Relaxed structures from a DFT study of these cases:
- bis(tert-butylimido)bis(dimethylamido)molybdenum adsorbed on a disordered RuO2 layer on Ru(0001), with 3.8 OH per nm² (a model of ruthenium's native oxide)
- the reaction O-H* + Mo(NtBu)2(NMe2)2 → O-Mo(NtBu)2(NMe2)* + HNMe2 (Mo(NtBu)2(NMe2)2 = bis(tert-butylimido)bis(dimethylamido)molybdenum) on a disordered RuO2 layer on Ru(0001), with 3.8 OH per nm² (a model of ruthenium's native oxide)
- the reaction Mo(NtBu)2(NMe2)2 → C12H29MoN4* + H* (by C-H scission; Mo(NtBu)2(NMe2)2 = bis(tert-butylimido)bis(dimethylamido)molybdenum) on a disordered RuO2 layer on Ru(0001), with 3.8 OH per nm² (a model of ruthenium's native oxide)
- the reaction O-H* + Mo(NtBu)2(NMe2)2 → O-Mo(NtBu)(NHtBu)(NMe2)2* (Mo(NtBu)2(NMe2)2 = bis(tert-butylimido)bis(dimethylamido)molybdenum) on a disordered RuO2 layer on Ru(0001), with 3.8 OH per nm² (a model of ruthenium's native oxide)
- the reaction Mo(NtBu)2(NMe2)2 → Mo(NtBu)2(NMe2)* + NMe2* (Mo(NtBu)2(NMe2)2 = bis(tert-butylimido)bis(dimethylamido)molybdenum) on a disordered RuO2 layer on Ru(0001), with 3.8 OH per nm² (a model of ruthenium's native oxide)

They can include metastable forms and reference structures, such as a clean host or a free molecule. Learned potentials proposed many of the starting structures, and made any amorphous part.

A slab (C12H36MoN4O35Ru91, net moment 4.3 μB), relaxed in r2SCAN+rVV10 with the first 25 atoms held:
179
Lattice="13.485 0 0 -6.7425 11.6784 0 0 0 32.5" pbc="T T F"
Ru 1.348 0.779 6
Ru 4.045 0.779 6
Ru 6.742 0.779 6
Ru 9.44 0.779 6
Ru 12.136 0.779 6
Ru 0 3.114 6
Ru 2.697 3.114 6
Ru 5.394 3.114 6
Ru 8.091 3.114 6
Ru 10.788 3.114 6
Ru -1.348 5.45 6
Ru 1.348 5.45 6
Ru 4.045 5.45 6
Ru 6.742 5.45 6
Ru 9.44 5.45 6
Ru -2.697 7.786 6
Ru 0 7.786 6
Ru 2.697 7.786 6
Ru 5.394 7.786 6
Ru 8.091 7.786 6
Ru -4.045 10.121 6
Ru -1.348 10.121 6
Ru 1.348 10.121 6
Ru 4.045 10.121 6
Ru 6.742 10.121 6
Ru 8.093 1.541 8.046
Ru 5.39 1.557 8.033
Ru 1.343 3.891 8.036
Ru 4.035 3.9 8.046
Ru 6.729 3.897 8.017
Ru 9.442 3.892 8.006
Ru -2.676 6.214 8.038
Ru -0.028 6.238 8.043
Ru 2.728 6.233 8.048
Ru -4.039 8.547 8.038
Ru -1.337 8.573 8.047
Ru 1.353 8.566 8.031
Ru 6.747 8.561 8.018
Ru -5.372 10.917 8.038
Ru -2.701 10.889 8.042
Ru 0.004 1.54 8.076
Ru 10.787 1.54 8.064
Ru 2.675 1.57 8.084
Ru -1.356 3.897 8.077
Ru 5.413 6.212 8.07
Ru 8.082 6.233 8.062
Ru 4.075 8.594 8.062
Ru -0.002 10.893 8.059
Ru 2.712 10.872 8.073
Ru 5.389 10.918 8.074
Ru 1.343 5.516 10.029
Ru 6.704 0.752 10.128
Ru 4.06 0.867 10.117
Ru 5.393 3.097 10.099
Ru 8.11 3.061 10.064
Ru 10.716 3.077 10.068
Ru -0.029 3.174 10.094
Ru 6.784 5.36 10.139
Ru 9.438 5.419 10.072
Ru -2.678 7.74 10.08
Ru 5.435 7.702 10.132
Ru -0.005 7.794 10.117
Ru 2.773 7.786 10.089
Ru 8.172 7.78 10.119
Ru 1.252 10.024 10.144
Ru -3.998 10.067 10.105
Ru 6.822 10.264 10.064
Ru 1.313 0.832 10.216
Ru 12.175 0.804 10.202
Ru 9.431 0.851 10.171
Ru 2.628 3.172 10.168
Ru -1.304 5.431 10.243
Ru 4.108 5.455 10.153
Ru -1.3 10.134 10.173
Ru 4.244 10.059 10.285
O 2.597 10.755 11.393
O 9.036 2.295 11.631
O -0.649 4.166 11.827
O -2.694 9.918 11.803
O 4.058 1.294 12.002
O 9.482 5.085 12.008
O 1.187 6 11.994
O 5.692 7.404 12.024
O 6.749 0.624 12.071
O 2.308 3.419 12.135
O 8.458 7.67 12.116
O 2.97 7.903 12.056
O 1.297 1.016 12.246
O 11.873 1.149 12.249
Ru 6.821 8.939 12.24
O 5.071 9.966 12.232
O 6.924 4.853 12.299
Ru -3.907 11.514 12.343
Ru 7.113 2.542 12.4
Ru 4.198 3.233 12.376
O 4.173 5.27 12.383
Ru 6.505 11.383 12.372
Ru -0.267 7.406 12.631
Ru -2.973 8.053 12.579
Ru 1.682 9.327 12.649
Ru -2.188 5.4 12.781
Ru -0.76 10.491 12.796
O -5.406 10.285 12.889
Ru 0.867 4.48 13.172
Ru 2.655 6.405 13.24
Ru 8.235 5.921 13.3
O 5.588 2.751 13.504
Ru 5.746 6.037 13.473
O -1.388 8.698 13.501
H 8.792 1.293 13.732
O 10.944 3.707 13.717
O -0.532 5.771 13.801
O -3.396 6.591 13.781
O 1.277 7.778 13.799
O 0.784 10.495 13.807
Ru 12.069 2.066 13.918
O -2.432 11.263 13.876
H 4.548 0.49 14.124
O 8.297 2.06 14.054
O 0.158 2.934 14.07
O 7.079 7.145 14.297
O 12.937 0.242 14.384
O 4.239 7.048 14.402
O 2.285 4.875 14.614
O 8.371 4.646 14.677
H 5.781 3.995 14.75
H 5.51 11.386 14.808
O 5.533 4.901 15.001
Ru 9.552 3.284 15.198
O 10.876 1.841 15.296
H 4.192 6.605 15.264
H 1.841 5.222 15.398
H 6.521 2.051 15.68
H -2.107 6.291 15.69
H -0.785 4.368 15.846
H 8.241 0.41 15.931
H 9.677 6.281 16.212
H 6.657 3.631 16.499
C -2.802 5.958 16.461
C 6.875 2.57 16.574
N 10.733 4.487 16.58
N 8.322 2.364 16.712
C -1.343 4.088 16.743
C 8.597 0.921 16.832
H -1.257 3.018 16.911
H 9.662 0.745 16.954
H 6.494 6.218 16.978
H -2.501 6.397 17.418
H 7.784 7.354 17.375
H 6.371 2.153 17.452
H -0.921 4.622 17.601
H 8.057 0.529 17.698
C 6.937 6.803 17.787
Mo 9.381 3.657 17.869
H 6.203 7.526 18.152
N 8.288 4.909 18.384
H 5.661 4.591 18.759
C 7.388 5.889 18.934
N 10.232 2.769 19.131
C 6.182 5.156 19.532
H 8.995 7.181 19.593
H -0.921 1.709 19.791
H 10.478 0.276 19.975
H 5.485 5.877 19.965
C 8.115 6.693 20.015
H -0.954 3.392 20.336
H 6.505 4.467 20.315
H 7.454 7.462 20.42
C -1.337 2.39 20.534
C 10.616 2.384 20.464
H 8.995 0.959 20.66
C 10.084 0.969 20.72
H 8.434 6.039 20.828
H 10.404 4.371 21.294
H 8.945 3.378 21.414
H -1 2.078 21.525
C 10.035 3.362 21.486
H 10.383 0.625 21.712
H 10.315 3.074 22.502

A slab (C12H36MoN4O35Ru91, net moment 5 μB), relaxed in r2SCAN+rVV10 with the first 25 atoms held:
179
Lattice="13.485 0 0 -6.7425 11.6784 0 0 0 32.5" pbc="T T F"
Ru 1.348 0.779 6
Ru 4.045 0.779 6
Ru 6.742 0.779 6
Ru 9.44 0.779 6
Ru 12.136 0.779 6
Ru 0 3.114 6
Ru 2.697 3.114 6
Ru 5.394 3.114 6
Ru 8.091 3.114 6
Ru 10.788 3.114 6
Ru -1.348 5.45 6
Ru 1.348 5.45 6
Ru 4.045 5.45 6
Ru 6.742 5.45 6
Ru 9.44 5.45 6
Ru -2.697 7.786 6
Ru 0 7.786 6
Ru 2.697 7.786 6
Ru 5.394 7.786 6
Ru 8.091 7.786 6
Ru -4.045 10.121 6
Ru -1.348 10.121 6
Ru 1.348 10.121 6
Ru 4.045 10.121 6
Ru 6.742 10.121 6
Ru 5.388 1.561 8.026
Ru 1.336 3.899 8.026
Ru 4.04 3.903 8.037
Ru 6.741 3.887 8.034
Ru 9.432 3.886 8.028
Ru -2.677 6.216 8.038
Ru -0.029 6.239 8.046
Ru 2.727 6.236 8.046
Ru -4.04 8.543 8.038
Ru -1.347 8.568 8.046
Ru 1.351 8.565 8.031
Ru 6.747 8.555 8.015
Ru -5.37 10.918 8.031
Ru -2.703 10.889 8.036
Ru 0.008 1.538 8.084
Ru 10.785 1.535 8.083
Ru 2.669 1.56 8.07
Ru 8.102 1.554 8.072
Ru -1.356 3.903 8.067
Ru 5.411 6.215 8.064
Ru 8.085 6.233 8.058
Ru 4.073 8.597 8.061
Ru -0.002 10.893 8.054
Ru 2.716 10.887 8.093
Ru 5.391 10.919 8.059
Ru 1.348 5.524 10.026
Ru 6.828 10.251 10.04
Ru 6.681 0.746 10.103
Ru 4.045 0.868 10.107
Ru 5.372 3.094 10.093
Ru 8.127 3.05 10.134
Ru 10.742 3.088 10.069
Ru -0.026 3.185 10.085
Ru 2.629 3.171 10.111
Ru 6.778 5.361 10.134
Ru 9.441 5.411 10.073
Ru 4.101 5.461 10.145
Ru -2.687 7.729 10.086
Ru 5.434 7.712 10.125
Ru -0.016 7.801 10.111
Ru 2.775 7.802 10.083
Ru 8.172 7.777 10.122
Ru 1.252 10.028 10.137
Ru -3.981 10.056 10.103
Ru 1.318 0.833 10.241
Ru 12.175 0.837 10.218
Ru 9.421 0.86 10.226
Ru -1.302 10.127 10.15
Ru -1.305 5.446 10.265
Ru 4.251 10.069 10.279
O 2.593 10.769 11.394
O 8.836 2.258 11.837
O -0.656 4.217 11.814
O -2.744 9.819 11.83
O 6.578 0.551 12.028
O 4.02 1.324 11.985
O 9.515 5.032 12.014
O 1.192 6.078 11.982
O 5.683 7.441 12.027
O 2.304 3.49 12.081
O 8.469 7.642 12.121
O 2.976 7.996 12.052
O 12.026 1.188 12.19
O 6.841 4.887 12.221
Ru 6.853 8.947 12.227
O 5.122 10.006 12.219
O 1.359 1.053 12.257
Ru 4.168 3.272 12.347
Ru 6.568 11.406 12.322
Ru -3.882 11.505 12.33
O 4.153 5.315 12.352
Ru 6.913 2.41 12.452
Ru -2.985 7.959 12.639
Ru -0.286 7.437 12.666
Ru 1.654 9.376 12.652
Ru -2.177 5.359 12.848
Ru -0.839 10.409 12.778
O -5.366 10.273 12.874
Ru 0.902 4.522 13.122
Ru 8.214 5.869 13.237
Ru 2.675 6.479 13.221
Ru 5.738 6.061 13.449
O 5.4 2.729 13.585
O -1.429 8.66 13.581
O -0.503 5.787 13.82
O 1.284 7.833 13.809
O 0.726 10.563 13.795
O 0.278 3 13.897
O 10.987 3.613 13.9
O -3.426 6.502 13.86
O -2.442 11.266 13.875
H 4.579 0.494 14.079
H 7.836 0.706 14.128
Ru 12.238 2.01 14.091
O 7.67 1.668 14.254
O 8.269 4.347 14.32
O 7.118 7.068 14.315
O 13.09 0.169 14.353
O 4.255 7.074 14.419
Ru 9.291 2.787 14.457
H 3.123 10.892 14.487
O 10.499 1.212 14.552
O 2.314 4.916 14.571
H 5.663 3.998 14.741
H 4.08 9.428 14.824
H 5.679 11.308 14.812
O 5.462 4.924 14.957
H 4.204 6.552 15.237
H 1.856 5.274 15.342
C 3.464 10.219 15.27
H 2.595 9.736 15.736
H 1.09 2.334 16.048
N -1.006 2.397 16.13
H -2.014 4.262 16.122
H -0.252 4.354 16.066
H 6.645 2.784 16.224
H 7.291 4.431 16.239
N 4.239 10.956 16.269
N 9.333 2.435 16.421
H 0.34 0.79 16.462
C -1.099 3.819 16.504
Mo 10.829 1.241 16.637
C 0.279 1.865 16.614
H 5.426 9.278 16.656
C 7.125 3.545 16.84
C 4.816 10.003 17.208
C 8.416 3.015 17.445
H 9.356 4.956 17.406
H -1.064 3.914 17.595
H 0.389 2.101 17.674
H 6.444 3.812 17.651
H 4.033 9.438 17.733
H 7.471 1.124 17.892
H 5.451 10.501 17.934
C 9.146 4.169 18.133
N 11.098 1.175 18.367
C 8.014 1.908 18.425
H 10.085 3.838 18.574
H 8.871 1.464 18.916
H 8.517 4.593 18.92
H 7.352 2.328 19.185
H 6.506 11.59 19.339
H -0.012 1.629 19.699
C 11.394 0.994 19.77
H 4.167 10.549 19.829
C 12.898 0.74 19.955
H 11.558 3.124 20.168
H 2.788 11.606 20.154
C 3.858 11.474 20.312
H 9.951 2.461 20.506
C 11.02 2.258 20.556
H 13.094 0.498 21.001
H 4.039 11.38 21.385
H 11.298 2.122 21.602

A slab (C12H36MoN4O35Ru91, net moment 4 μB), relaxed in r2SCAN+rVV10 with the first 25 atoms held:
179
Lattice="13.485 0 0 -6.7425 11.6784 0 0 0 32.5" pbc="T T F"
Ru 1.348 0.779 6
Ru 4.045 0.779 6
Ru 6.742 0.779 6
Ru 9.44 0.779 6
Ru 12.136 0.779 6
Ru 0 3.114 6
Ru 2.697 3.114 6
Ru 5.394 3.114 6
Ru 8.091 3.114 6
Ru 10.788 3.114 6
Ru -1.348 5.45 6
Ru 1.348 5.45 6
Ru 4.045 5.45 6
Ru 6.742 5.45 6
Ru 9.44 5.45 6
Ru -2.697 7.786 6
Ru 0 7.786 6
Ru 2.697 7.786 6
Ru 5.394 7.786 6
Ru 8.091 7.786 6
Ru -4.045 10.121 6
Ru -1.348 10.121 6
Ru 1.348 10.121 6
Ru 4.045 10.121 6
Ru 6.742 10.121 6
Ru 5.385 1.562 8.029
Ru 1.339 3.899 8.027
Ru 4.034 3.901 8.041
Ru 9.433 3.88 8.013
Ru -2.68 6.226 8.023
Ru -0.017 6.245 8.034
Ru -4.042 8.544 8.043
Ru 1.354 8.567 8.036
Ru 6.745 8.557 8.017
Ru -5.372 10.916 8.038
Ru -2.702 10.89 8.038
Ru 0.008 1.536 8.071
Ru 8.099 1.548 8.063
Ru 10.783 1.545 8.071
Ru 2.664 1.565 8.075
Ru -1.359 3.895 8.057
Ru 6.744 3.882 8.061
Ru 2.73 6.236 8.053
Ru 5.411 6.209 8.075
Ru 8.074 6.238 8.055
Ru -1.347 8.568 8.05
Ru 4.074 8.589 8.067
Ru 0 10.893 8.057
Ru 2.715 10.887 8.102
Ru 5.393 10.913 8.067
Ru 9.439 5.421 10.035
Ru 1.346 5.528 10.029
Ru 6.684 0.755 10.104
Ru 4.034 0.872 10.099
Ru 5.386 3.088 10.108
Ru 8.095 3.06 10.11
Ru 10.742 3.093 10.056
Ru -0.031 3.189 10.076
Ru 2.602 3.17 10.14
Ru 6.773 5.359 10.148
Ru -2.687 7.737 10.093
Ru 5.432 7.697 10.146
Ru -0.016 7.8 10.113
Ru 2.779 7.792 10.101
Ru 8.167 7.781 10.13
Ru 1.252 10.03 10.146
Ru -3.984 10.064 10.108
Ru -1.299 10.129 10.149
Ru 6.824 10.251 10.061
Ru 1.306 0.832 10.241
Ru 12.162 0.81 10.178
Ru 9.433 0.852 10.198
Ru -1.302 5.44 10.165
Ru 4.102 5.455 10.16
Ru 4.258 10.051 10.281
O 2.617 10.769 11.381
O -0.589 4.286 11.769
O -2.718 9.889 11.826
O 8.874 2.181 11.941
O 6.581 0.574 12.024
O 3.983 1.317 11.973
O 9.498 5.119 11.952
O 1.191 6.106 11.996
O 5.704 7.389 12.05
O 2.238 3.481 12.109
O 8.456 7.657 12.13
O 3.005 7.96 12.075
O 11.891 1.107 12.198
Ru 6.826 8.928 12.247
O 5.087 9.967 12.236
O 1.294 1.039 12.269
Ru 4.11 3.274 12.347
O 6.879 4.798 12.286
Ru -3.917 11.512 12.342
O 4.156 5.291 12.402
Ru 6.533 11.367 12.373
Ru 6.851 2.474 12.451
Ru -2.999 8.049 12.643
Ru -2.155 5.515 12.703
Ru -0.27 7.514 12.679
Ru 1.712 9.373 12.661
Ru -0.792 10.435 12.765
O -5.393 10.265 12.912
Ru 0.854 4.571 13.152
O 10.984 3.683 13.291
Ru 8.247 5.863 13.256
Ru 2.668 6.454 13.252
Ru 5.786 5.983 13.488
O 5.332 2.738 13.562
O -1.424 8.716 13.601
Ru 12.05 2.103 13.805
Ru 9.304 2.786 13.762
O -0.548 5.851 13.786
O -3.395 6.536 13.822
O 1.309 7.841 13.826
O 0.787 10.578 13.778
O -2.363 11.29 13.845
O 0.09 3.05 14.041
H 4.626 0.52 14.082
H 7.757 0.747 14.06
O 7.648 1.712 14.213
O 8.419 4.285 14.348
O 7.132 7.04 14.335
O 12.89 0.294 14.383
O 4.28 6.983 14.434
O 2.271 4.922 14.603
H 5.457 11.425 14.78
O 10.536 1.932 14.887
H 1.729 1.987 14.946
H 6.389 4.176 15.01
O 5.663 4.819 15
H -3.441 9.649 15.123
H 4.221 6.56 15.303
H -4.649 8.334 15.275
H 2.558 0.47 15.355
H 3.448 2.016 15.402
H 1.845 5.252 15.405
C 2.483 1.533 15.589
C -4.191 9.193 15.771
H -4.976 9.931 15.95
H -1.697 8.116 16.139
H 0.404 11.046 16.074
H 6.61 1.781 16.291
H -2.883 6.826 16.343
H -0.027 1.479 16.766
C -2.451 7.71 16.816
H 1.204 3.652 16.869
C 2.104 1.703 17.065
C -3.545 8.75 17.085
H -5.927 11.641 17.114
H 2.958 3.695 17.173
C 0.227 10.958 17.154
C 0.765 1.023 17.364
C 6.42 1.618 17.361
C 2.024 3.19 17.427
H -0.116 9.946 17.362
H 8.392 7.315 17.542
N 5.992 0.253 17.594
H 5.663 2.323 17.697
N -2.935 9.881 17.738
H 1.188 11.123 17.659
H -1.97 7.416 17.752
N 3.14 1.089 17.856
H 7.36 1.822 17.891
C -4.612 8.17 18.021
H 8.113 8.922 18.24
Mo -2.526 11.47 18.345
H 0.518 1.123 18.422
H 1.83 3.314 18.494
H -4.162 7.844 18.961
N -2.521 11.388 20.324
H -1.944 9.374 20.392
H 3.599 1.689 20.6
C -2.206 10.186 21.067
C 3.851 0.81 21.188
H -3.064 9.87 21.678
H -1.363 10.36 21.75
H 2.984 0.541 21.809
H 4.674 1.065 21.869

A slab (C12H36MoN4O35Ru91, net moment 6.9 μB), relaxed in r2SCAN+rVV10 with the first 25 atoms held:
179
Lattice="13.485 0 0 -6.7425 11.6784 0 0 0 32.5" pbc="T T F"
Ru 1.348 0.779 6
Ru 4.045 0.779 6
Ru 6.742 0.779 6
Ru 9.44 0.779 6
Ru 12.136 0.779 6
Ru 0 3.114 6
Ru 2.697 3.114 6
Ru 5.394 3.114 6
Ru 8.091 3.114 6
Ru 10.788 3.114 6
Ru -1.348 5.45 6
Ru 1.348 5.45 6
Ru 4.045 5.45 6
Ru 6.742 5.45 6
Ru 9.44 5.45 6
Ru -2.697 7.786 6
Ru 0 7.786 6
Ru 2.697 7.786 6
Ru 5.394 7.786 6
Ru 8.091 7.786 6
Ru -4.045 10.121 6
Ru -1.348 10.121 6
Ru 1.348 10.121 6
Ru 4.045 10.121 6
Ru 6.742 10.121 6
Ru 5.387 1.562 8.028
Ru 1.342 3.896 8.033
Ru 9.423 3.874 8.024
Ru -2.678 6.225 8.019
Ru -0.022 6.242 8.036
Ru 2.726 6.238 8.05
Ru 8.081 6.245 8.032
Ru -4.045 8.547 8.046
Ru -1.354 8.565 8.045
Ru 1.35 8.567 8.037
Ru 6.743 8.56 8.022
Ru -5.372 10.916 8.035
Ru -2.706 10.894 8.037
Ru 0.005 1.544 8.066
Ru 10.783 1.534 8.077
Ru 2.675 1.572 8.073
Ru 8.101 1.55 8.074
Ru -1.358 3.895 8.062
Ru 4.044 3.899 8.056
Ru 6.748 3.871 8.052
Ru 5.399 6.219 8.057
Ru 4.072 8.594 8.071
Ru -0.001 10.896 8.061
Ru 2.715 10.88 8.09
Ru 5.396 10.915 8.074
Ru 9.436 5.422 10.012
Ru 1.34 5.525 10.027
Ru 6.677 0.75 10.101
Ru 4.041 0.868 10.108
Ru 5.385 3.087 10.117
Ru 10.738 3.083 10.061
Ru -0.027 3.184 10.082
Ru 6.764 5.397 10.083
Ru 4.092 5.462 10.148
Ru -2.702 7.722 10.091
Ru -0.025 7.8 10.111
Ru 2.77 7.792 10.104
Ru 8.155 7.779 10.133
Ru 1.246 10.024 10.147
Ru -3.975 10.054 10.113
Ru -1.306 10.133 10.13
Ru 6.834 10.252 10.067
Ru 1.32 0.836 10.186
Ru 9.431 0.849 10.215
Ru 12.181 0.82 10.192
Ru 8.114 3.029 10.169
Ru 2.622 3.178 10.155
Ru -1.307 5.445 10.182
Ru 5.413 7.698 10.152
Ru 4.251 10.059 10.284
O 2.597 10.749 11.384
O -0.639 4.249 11.78
O 8.989 2.104 11.882
O 9.501 5.067 11.907
O -2.821 9.812 11.856
O 6.524 0.539 12.012
O 4.002 1.308 11.99
O 1.151 6.069 11.985
O 2.271 3.442 12.117
O 6.728 5.06 12.056
O 5.609 7.452 12.082
O 2.963 7.923 12.084
O 1.302 1.008 12.209
O 11.938 1.136 12.182
O 8.414 7.622 12.158
Ru 6.797 8.947 12.247
O 5.067 9.981 12.233
Ru 4.157 3.244 12.391
O 4.107 5.282 12.372
Ru 6.505 11.378 12.375
Ru -3.918 11.511 12.359
Ru 7.046 2.312 12.664
Ru -2.182 5.448 12.736
Ru -0.323 7.467 12.662
Ru -3.052 7.961 12.66
Ru 1.671 9.348 12.671
Ru -0.881 10.371 12.734
O -5.417 10.266 12.907
Ru 8.162 5.784 13.14
Ru 0.844 4.524 13.15
Ru 2.611 6.411 13.249
O 10.979 3.707 13.519
Ru 5.72 6.029 13.452
O 5.433 2.659 13.605
O -1.48 8.654 13.602
O 8.061 3.863 13.701
O -0.559 5.817 13.792
O -3.467 6.43 13.831
O 1.235 7.811 13.822
O 0.678 10.533 13.763
Ru 12.007 2.075 13.921
O -2.444 11.252 13.86
Ru 9.48 2.547 13.969
O 0.093 3.038 14.036
H 7.881 0.442 14.134
H 4.595 0.475 14.065
H 2.995 9.916 14.092
O 7.813 1.412 14.333
O 13.146 0.421 14.375
O 7.177 6.877 14.371
O 10.492 0.95 14.458
O 4.202 6.93 14.479
O 2.241 4.873 14.612
H 5.665 3.914 14.703
H 4.473 10.271 14.932
O 5.559 4.847 14.962
H 5.902 11.619 15.05
C 3.475 9.89 15.136
H 4.164 6.339 15.251
H 1.775 5.208 15.39
H 3.521 8.831 15.394
H 10.484 4.861 15.922
H 1.097 9.369 15.86
N 9.627 2.917 16.001
H -1.818 3.539 16.034
H 8.125 4.419 16.068
N 2.743 10.657 16.069
H 0.75 1.495 16.338
H 7.535 2.764 16.278
C 10.684 3.88 16.367
C 8.348 3.446 16.515
Mo 10.059 0.826 16.609
C 1.633 9.912 16.644
H 7.082 10.701 16.706
N 11.778 0.751 16.979
H 0.934 10.584 17.135
C 0.485 1.663 17.382
H 2 9.179 17.377
H 0.096 2.678 17.484
H 10.714 3.978 17.457
H 8.427 3.557 17.599
C 6.742 10.897 17.725
C 12.925 0.641 17.851
H 1.385 1.576 17.995
H 5.978 10.163 17.987
N 9.152 0.915 18.097
H -5.889 10.769 18.394
H 6.532 0.445 18.462
H 6.791 2.188 18.609
C 6.951 1.227 19.097
C 12.522 0.928 19.297
C 8.444 0.979 19.347
H 12.121 1.939 19.382
H 1.458 10.501 19.488
H 11.757 0.223 19.626
H 8.945 3.068 19.694
H -0.097 0.839 19.956
H 6.41 1.226 20.046
C 1.887 11.315 20.071
C 9.025 2.108 20.208
H 2.945 11.107 20.23
H 10.074 1.92 20.431
H 1.387 11.35 21.041
H 8.473 2.176 21.147

A slab (C12H36MoN4O35Ru91, net moment 3.3 μB), relaxed in r2SCAN+rVV10 with the first 25 atoms held:
179
Lattice="13.485 0 0 -6.7425 11.6784 0 0 0 32.5" pbc="T T F"
Ru 1.348 0.779 6
Ru 4.045 0.779 6
Ru 6.742 0.779 6
Ru 9.44 0.779 6
Ru 12.136 0.779 6
Ru 0 3.114 6
Ru 2.697 3.114 6
Ru 5.394 3.114 6
Ru 8.091 3.114 6
Ru 10.788 3.114 6
Ru -1.348 5.45 6
Ru 1.348 5.45 6
Ru 4.045 5.45 6
Ru 6.742 5.45 6
Ru 9.44 5.45 6
Ru -2.697 7.786 6
Ru 0 7.786 6
Ru 2.697 7.786 6
Ru 5.394 7.786 6
Ru 8.091 7.786 6
Ru -4.045 10.121 6
Ru -1.348 10.121 6
Ru 1.348 10.121 6
Ru 4.045 10.121 6
Ru 6.742 10.121 6
Ru 5.385 1.562 8.029
Ru 1.339 3.899 8.027
Ru 4.034 3.902 8.041
Ru 9.433 3.881 8.013
Ru -2.68 6.226 8.023
Ru -0.017 6.244 8.034
Ru -4.042 8.544 8.043
Ru -1.347 8.568 8.05
Ru 1.354 8.567 8.036
Ru 6.745 8.557 8.018
Ru -5.373 10.916 8.038
Ru -2.702 10.89 8.038
Ru 0.008 1.537 8.071
Ru 8.099 1.548 8.063
Ru 10.782 1.545 8.072
Ru 2.664 1.565 8.075
Ru -1.359 3.895 8.057
Ru 6.744 3.882 8.061
Ru 2.73 6.236 8.054
Ru 5.411 6.209 8.075
Ru 8.074 6.238 8.055
Ru 4.073 8.589 8.067
Ru -0.001 10.893 8.057
Ru 2.715 10.887 8.103
Ru 5.393 10.913 8.068
Ru 9.439 5.421 10.035
Ru 1.345 5.528 10.03
Ru 6.684 0.755 10.103
Ru 4.034 0.872 10.1
Ru 5.387 3.088 10.108
Ru 8.095 3.059 10.109
Ru 10.741 3.094 10.056
Ru -0.032 3.189 10.077
Ru 2.602 3.17 10.14
Ru 6.773 5.36 10.148
Ru -2.687 7.738 10.091
Ru 5.433 7.696 10.146
Ru -0.015 7.799 10.113
Ru 2.778 7.792 10.101
Ru 8.167 7.782 10.129
Ru 1.251 10.03 10.147
Ru -3.986 10.064 10.107
Ru -1.3 10.128 10.15
Ru 6.824 10.252 10.062
Ru 1.306 0.832 10.241
Ru 12.162 0.81 10.178
Ru 9.433 0.852 10.198
Ru -1.302 5.44 10.166
Ru 4.102 5.455 10.16
Ru 4.258 10.051 10.281
O 2.617 10.769 11.382
O -0.59 4.285 11.77
O -2.717 9.889 11.825
O 8.873 2.184 11.941
O 6.582 0.576 12.024
O 3.984 1.316 11.974
O 9.5 5.119 11.952
O 1.192 6.103 11.997
O 5.705 7.389 12.049
O 2.239 3.48 12.11
O 8.46 7.658 12.129
O 3.004 7.959 12.074
O 11.89 1.107 12.199
Ru 6.827 8.928 12.249
O 5.088 9.966 12.236
O 1.294 1.039 12.269
Ru 4.111 3.273 12.348
O 6.879 4.798 12.286
Ru -3.917 11.512 12.341
O 4.158 5.291 12.403
Ru 6.533 11.367 12.373
Ru 6.85 2.476 12.451
Ru -2.996 8.047 12.641
Ru -2.153 5.515 12.704
Ru -0.268 7.511 12.677
Ru 1.711 9.372 12.661
Ru -0.791 10.438 12.765
O -5.392 10.265 12.912
Ru 0.855 4.569 13.153
O 10.985 3.685 13.297
Ru 8.247 5.865 13.255
Ru 2.67 6.453 13.253
Ru 5.787 5.984 13.489
O 5.332 2.737 13.565
O -1.422 8.716 13.598
Ru 12.05 2.101 13.805
Ru 9.304 2.788 13.764
O -0.546 5.85 13.788
O -3.394 6.537 13.823
O 1.309 7.84 13.826
O 0.787 10.577 13.779
O -2.366 11.287 13.845
O 0.09 3.049 14.043
H 4.621 0.517 14.087
H 7.757 0.749 14.057
O 7.648 1.713 14.212
O 8.419 4.287 14.349
O 7.133 7.046 14.33
O 12.885 0.29 14.382
O 4.281 6.985 14.435
O 2.272 4.922 14.604
H 5.449 11.422 14.775
H 1.697 1.933 14.939
O 10.535 1.933 14.889
H 6.373 4.162 15.003
O 5.661 4.822 15.002
H -3.44 9.659 15.139
H 4.222 6.562 15.304
H -4.577 8.288 15.325
H 2.548 0.432 15.367
H 3.415 1.992 15.397
H 1.844 5.252 15.405
C 2.457 1.497 15.589
C -4.145 9.166 15.81
H -4.958 9.864 16.02
H -1.575 8.233 16.107
H 0.402 11.148 16.068
H 6.542 1.873 16.26
H -2.69 6.88 16.303
H -0.054 1.418 16.772
H 1.149 3.613 16.833
C -2.294 7.774 16.788
C 2.075 1.679 17.062
C -3.434 8.752 17.1
H -5.928 11.596 17.13
H 2.899 3.683 17.155
C 0.255 11.08 17.154
C 6.372 1.723 17.336
C 0.748 0.979 17.371
C 1.969 3.169 17.405
H -0.044 10.061 17.393
N 5.995 0.347 17.597
H 8.61 7.221 17.601
H 1.221 11.293 17.63
H 5.597 2.408 17.672
H -1.78 7.485 17.708
N -2.867 9.909 17.744
H 7.313 1.967 17.847
N 3.121 1.095 17.862
C -4.438 8.108 18.064
H 8.246 8.811 18.299
H 0.503 1.085 18.429
Mo -2.507 11.509 18.352
H 1.762 3.303 18.468
H -3.945 7.816 18.994
N -2.494 11.43 20.331
H -1.832 9.442 20.399
H 3.542 1.704 20.607
C -2.123 10.245 21.074
C 3.847 0.841 21.195
H -2.962 9.895 21.692
H 3.009 0.537 21.838
H -1.283 10.455 21.75
H 4.673 1.14 21.855
